crystal & system & method & remark & E_ads before reaction (negative = bound) [eV] & reaction energy ΔE_r with respect to the isolated reactants [eV] \\
\hline
H-terminated Si(001)-(2×1) & reaction SnCl2(g) + H* → SnHCl2* (insertion in a surface bond) at a surface Si atom, calculated in a cell of 2.36 square nanometers & rev-vdW-DF2//r2SCAN+rVV10 & not checked against measurements & -0.60 & -0.29 \\